First-principles data

| formula | symmetry | system | theory | remark | result |
|---|---|---|---|---|---|
| Ni8Al | I4/mmm | neutral interstitial N atom (N_i), supercell size: 27 atoms | HSE06 | - | total magnetization of the cell 16.84 Bohr magnetons; largest atomic spin magnetic moment 0.966 Bohr magnetons |
| HfNb3CN2 | Imm2 | (100) surface, 11.0 Å film | PBEsol | - | vacuum work function 3.28 eV |
| NpBr3 | P6_3/m | (0001) surface, thickness t = 6.5 Å | PBEsol | doubtful: the run may have ended in a false, metastable or unconverged electronic or spin state | surface energy γ 0.37 J/m^2 |
| Sc4InGeC2 | P-6m2 | (11-20) surface, thickness t = 4.9 Å | r2SCAN | - | vacuum work function 3.15 eV |
| VSnO4 | I41md | (110) surface, 4.6 Å film | r2SCAN | - | calculated E_gap 0.00 eV |
| 1T-PtSe2 | P-3m1 | Lu substituting for Pt, 1 in 9 | r2SCAN | - | DOS within ~0.4 eV of EF 0.215 states/eV per atom |
| Cu10Sn3 | P63/m | Ni substituting for Cu (site 2 of 4), 1 in 20 | HSE06 | doubtful | DOS within ~0.4 eV of EF 0.193 states/eV per atom |
| MgTe2 | Pnnm | Be substituting for Mg, 1 in 16 | r2SCAN | - | lattice parameter a 5.783 Å; length of lattice vector b 7.073 Å; unit-cell parameter c 4.418 Å; average nearest-neighbor distance at the 6-coordinate dopant site 2.764 Å; change in cell volume per atom -1.380 % |
| Y8InSn5 | I-4 | neutral Sn vacancy (site 2 of 2), 28-atom cell | PBEsol | doubtful: the average over energy may be far from the value at the Fermi level itself, and can even change the other way | DOS within ~0.4 eV of EF 0.742 states/eV per atom |
| Hf2TiC2 | C2/m | (010) surface, thickness t = 9.2 Å | r2SCAN | - | vacuum work function 3.67 eV |
| RbMoPO5Cl | P4/nmm | (100) surface, 6.5 Å film | r2SCAN | - | valence band maximum below the vacuum level 5.05 eV |
| HfNi4Al3 | P4/mmm | neutral Hf vacancy (V_Hf), supercell size: 32 atoms | PBEsol+DMFT | - | maximum dynamically screened moment of a d shell in the paramagnetic state 0.062 Bohr magnetons; largest instantaneous d-shell moment m_inst 0.988 Bohr magnetons |
| GeO2 | - | (001)-oriented slab, thickness ~10 Å, Se replacing the outermost O atoms | HSE06 | - | calculated direct band gap 2.995 eV |
| Ta5MoN6 | P31m | - | r2SCAN | - | lattice parameter a 5.192 Å; unit-cell parameter c 5.791 Å |
| Ca6NbO8 | Fm-3m | neutral interstitial O (O_i), 30-atom cell, μi = μi(pure element) | TM | doubtful: it includes the strain energy of another functional's geometry | defect formation energy -2.60 eV |
| Ru3CuAl2 | P-3m1 | (11-20) surface, thickness t = 6.3 Å | WC | doubtful: it includes the strain energy of another functional's geometry | surface energy γ 2.56 J/m^2 |
| Ag2SnS2Se | Cmc2_1 | - | PBEsol | doubtful: the gap is so narrow that the bands may be crossed or inverted | calculated direct band gap 0.034 eV |
| TiMoSe2Te2 | C2/m | - | rev-vdW-DF2 | - | DOS within ~0.4 eV of EF 0.721 states/eV per atom |
| MoIr8 | I4/mmm | (100) surface, thickness t = 12.2 Å | SG4 | - | DOS within ~0.2 eV of EF 1.053 states/eV per atom |
| α-TeO2 | P41212 | Fe substituting for Te, 1 in 16 | r2SCAN+rVV10 | - | ΔE_sub 0.42 eV |
| Ta2W6NbMo | Amm2 | - | PBEsol | - | DOS within ~0.4 eV of EF 0.470 states/eV per atom; Voigt–Reuss–Hill shear modulus 123.7 GPa; Hill Young's modulus EH 323.7 GPa; highest Γ-point phonon frequency of the simulation cell 271.8 1/cm; excess enthalpy over a mechanical mixture of Fmm2 TaW3Mo and Fmm2 TaW3Nb -15.87 meV/atom; VRH Poisson's ratio 0.308 |
| In2HfO5 | - | (001)-oriented slab, approximately 11 Å thick, indexed in the unit cell of the ordered structure | rev-vdW-DF2 | - | calculated direct band gap 2.011 eV |
| BaTeSe | Imm2 | neutral Se vacancy (next to 2 Te), 36-atom cell, from the pure elements | PET-OMAD-S (machine-learned potential) | - | defect formation energy 0.94 eV |
| Na2CdSiSe4 | I-4 | (100) surface, thickness t = 6.7 Å | HSEsol | - | E_vac − E_CBM 3.27 eV |
| ordered Sr0.75Ca0.25F2 | I4/mmm | neutral interstitial F (F_i), supercell size: 48 atoms | LMBJ | - | total magnetization of the cell 1 Bohr magnetons; largest atomic spin magnetic moment 0.859 Bohr magnetons |
| MgRuCoGe | F-43m | - | HSE06 | - | DOS within ~0.4 eV of EF 0.268 states/eV per atom |
| CaAuInGa | Cmc2_1 | (010) surface, thickness t = 5.3 Å | LDA | doubtful: it includes the strain energy of another functional's geometry | surface energy γ 1.01 J/m^2 |
| kesterite-type Cu2ZnSnSe4 | - | W dopant on a Sn site (W_Sn), site fraction 1/5 | r2SCAN | - | calculated energy separation between the highest filled and lowest empty states 0.121 eV |
| La3ScZn4 | P4/mmm | (110) surface, 7.4 Å film | HSE03 | doubtful | DOS within ~0.2 eV of EF 0.841 states/eV per atom |
| Cd3SnTe4 | I-42m | neutral Sn vacancy (V_Sn), 32-atom cell, μi = μi(pure element) | vdW-DF2 | doubtful | defect formation energy 0.78 eV |
| KRbCd2Ir2Cl12 | C2 | - | HSE06 | - | volumetric mass density 3.625 g/cc; average nearest-neighbour interatomic distance 2.481 Å; lattice parameter a 15.63 Å; length of lattice vector b 11.38 Å; unit-cell parameter c 6.572 Å; ∠(a, c) of the conventional cell 114.8 degrees |
| antiperovskite Mn4N | - | Ag dopant on a Mn site (Ag_Mn) (12-fold site), site fraction 1/32 | r2SCAN | - | ΔE_sub -0.53 eV |